| Compound | Space group | Functional | Remark | Hole mass (harmonic mean over directions) [m_e] |
|---|---|---|---|---|
| Ga<sub>3</sub>AlP<sub>3</sub>Sb | R3m, rhombohedral | r²SCAN | - | 0.198 |
| CaGaAlTe<sub>4</sub> | P4/nbm, tetragonal | MS1 | doubtful | 0.295 |